{"formula": "W2S3Se", "case": "sheet", "xc": "PBEsol", "remark": "doubtful", "electron affinity [eV]": 3.94}
{"formula": "ordered W0.5Mo0.5S2", "case": "free-standing 2D crystal", "xc": "HSE06@PBE", "electron affinity [eV]": 3.58}
{"formula": "GeP (germanium phosphide)", "case": "free-standing 2D crystal", "xc": "LAK", "electron affinity [eV]": 3.72}
{"formula": "GaTe (gallium telluride)", "case": "free-standing 2D crystal", "xc": "r²SCAN+D3(BJ)", "electron affinity [eV]": 3.67}
{"formula": "ordered Hf0.5Zr0.5SSe", "case": "free-standing 2D crystal, +1% biaxial strain in its plane", "xc": "PBEsol", "electron affinity [eV]": 5.19}
{"formula": "ZrPtS2Se2", "case": "sheet, +1.5% uniaxial strain in its plane, at right angles to a shortest lattice vector", "xc": "TPSS", "remark": "doubtful", "electron affinity [eV]": 4.80}
{"formula": "ordered Hg0.5Zn0.5I2", "case": "free-standing 2D crystal", "xc": "PBE", "electron affinity [eV]": 4.25}
{"formula": "GeSb2Te4 (GST124)", "case": "free-standing 2D crystal", "xc": "PBEsol", "electron affinity [eV]": 4.13}
{"formula": "WSSe", "case": "free-standing 2D crystal", "xc": "PBEsol", "remark": "doubtful", "electron affinity [eV]": 3.97}
{"formula": "WSeTe", "case": "free-standing 2D crystal", "xc": "LDA", "remark": "doubtful", "electron affinity [eV]": 4.06}
{"formula": "VSSe", "case": "free-standing 2D crystal", "xc": "BLYP", "remark": "doubtful", "electron affinity [eV]": 5.38}
{"formula": "GeSe", "case": "sheet", "xc": "PBEsol", "electron affinity [eV]": 3.42}